When a C atom (bonded to H and 2 C, and to Ir of the surface; one of 4 alike) of intact adsorbed CoCp2 on bare Ir(111) (coverage 0.98 per nm²) is calculated with r2SCAN ΔSCF on r2SCAN+rVV10 geometries (remark: not checked against measurements; partly dissociated, with a bond stretched by over 18%; may be in another magnetic state), the work-function-corrected C 1s binding energy shift vs. C with 4 bonded H neighbours in CH₄ vapour (Φ of the adsorbate-free surface added) is -1.66 eV, the initial-state C 1s binding energy shift (vs. C bound to 4 H in gaseous CH₄, work function of the adsorbate-free surface added) is 2.57 eV and the final-state (FS) term of the C 1s CLS (ref. C bound to 4 H in CH₄ gas, adsorbate-free surface WF added) is -4.23 eV.